Computed values

| compound | symmetry | case | method | remark | result | expt. |
|---|---|---|---|---|---|---|
| MnSe | Cmcm | - | DFT-HSE06 | not the ground state | calculated energy band gap 1.12 eV | MnSe (NaCl type, Fm-3m): band gap 2.5 eV |
| BaAuSeF | P4/nmm | - | DFT-HSE06 | - | electron effective mass 0.32 m_e | - |
| Na3SeO4F | I4/mcm | - | SevenNet-0 (machine-learned potential) | - | softest optical mode frequency at q = 0 (negative if unstable) -109.8 cm-1 | - |
| Ti-Al compound TiAl2 | P6422 | - | mBEEF | - | D(E) averaged from about 0.2 eV below to about 0.2 eV above EF 1.202 states/eV per atom | - |
| Y2CoNi4Si3 (yttrium cobalt nickel silicide) | P-4m2 | - | DFT-PBEsol | - | magnetization M 0.21 μ_B/atom | - |
| Pt-Cu-Ga compound Pt2CuGa | P4/mmm | - | DFT-r2SCAN | - | enthalpy of formation -0.52 eV/atom | - |
| SnBrI | Pnma | with the lattice vectors of SnClI | r²SCAN+rVV10 | - | electron effective mass 0.42 m_e | - |
| Pt-Ag-Cu compound Pt3AgCu4 | Pmm2 | uniaxially strained by -3% along [010], zero transverse strain | DFT-HSE06 | - | calculated energy band gap 0.00 eV | - |